First-principles data

At the DFT-r2SCAN level, Ti2Au4Ni2B (space group I4/mmm) shows a ρ of 12.59 g/cm^3, a mean nearest-neighbour distance of 2.246 Å, an a of 6.015 Å, a lattice parameter c of 7.374 Å and an average distance from the Au site to the atoms in its nearest-neighbour shell of 2.201 Å.

At the DFT (LDA) level, K2CdCl4 (space group C2/m) (remark: doubtful: it relaxed to a cell whose proportions differ from the given one's by over 8%) shows a volume per atom of 24.7 A^3/atom.

At the DFT-r2SCAN level, KLi2SeCl (space group I4mm) shows a formation energy from the elements of -1.68 eV per atom.

According to DFT-r2SCAN, Zr4AgAl3 (space group I4/mmm) has a ρab (phonon-limited, 300 K) of 35.78 uOhm cm, a phonon resistivity ρph parallel to c at T = 300 K of 130.3 uOhm cm, a λe-ph of 0.744 and a conduction-electron mean free path at 300 K of 3.110 nm.

At the r2SCAN+SOC level, Ni8N (space group Fm-3m) shows a net spin moment of 0.39 μ_B/atom.

At the DFT-HSE06 level, InAl2GaAsSb3 (space group Pm) shows a calculated smallest direct gap of 0.770 eV.

According to DFT-HSE06, SrZnO2 (space group P3121) has a formation energy from the elements of -2.14 eV per atom.

According to DFT-HSE06, Mg5ZnO6 (space group P-3m1) (under 5 GPa pressure) has a calculated VBM–CBM gap of 5.59 eV.

At the LC-ωPBE level, GaAlN2 (space group P3m1) (under biaxial strain of -2.4% in the (10-10) plane) shows a calculated VBM–CBM gap of 9.87 eV.

According to mTASK, SrMg4O5 (space group C2/m) has an average electron effective mass of 0.45 m0.

According to DFT-HSE06, Mg2CoO3 (space group P-3m1) has a volume per atom of 9.4 A^3/atom.

According to AM05, KNaYScSe4 (space group P2/m) has a hole effective mass mh* harmonically averaged over directions of 0.398 m0.

According to HLE16, CaCu2SiSe4 (space group I-42m) (remark: doubtful) has a hole effective mass mh* harmonically averaged over directions of 1.151 m0.

According to DFT-HSE06, Cd4Pb2SSe5 (space group P3m1) has a calculated smallest direct gap of 1.968 eV.

According to r2SCAN+rVV10+SOC, TiWS2Te2 (space group P3m1) has a calculated VBM–CBM gap of 0.00 eV.

According to BEEF-vdW, Zr3IrNi2Zn3 (space group P-62m) has a density of electronic states g(E) within roughly 0.2 eV on either side of the Fermi level of 0.783 states/eV per atom.

According to PBEsol+D3(BJ), Rb6Au4BrCl (space group I4/mmm) has a formation energy from the elements of -0.72 eV per atom.

At the HSE06+D3(BJ) level, Ti2Nb2SeS (space group Imma) (under +1.12% shear between [010] and [001]) shows a density of electronic states g(E) within roughly 0.4 eV on either side of the Fermi level of 0.430 states/eV per atom, a strain energy Es of 0.357 meV per atom and a shear stress σs of 0.646 GPa.

At the MACE-MPA-0 (machine-learned potential) level, Sc2Y (space group P6/mmm) shows a volume per atom of 26.9 A^3/atom.

According to r2SCAN+rVV10, Ti2PdN (space group R-3m) has a density of electronic states g(E) within roughly 0.2 eV on either side of the Fermi level of 0.549 states/eV per atom and a ⟨vF⟩ of 3.446 10⁵ m/s.

At the DFT-r2SCAN level, ZrCoZnIn (space group F-43m) shows an a of 6.367 Å, a ρ of 8.501 g/cm^3 and a mean nearest-neighbour distance of 2.757 Å.

At the DFT-r2SCAN level, BaGa3In (space group I4mm) shows a volume per atom of 24.5 A^3/atom.

According to PET-OMat-S (machine-learned potential), Zr2TiVN4 (space group P3m1) has a volume per atom of 10.6 A^3/atom.

According to SevenNet-0 (machine-learned potential), La2In2O2Se3S (space group Pmc21) has a lowest optical-branch frequency at the BZ center (negative for an imaginary mode) of -58.90 cm⁻¹.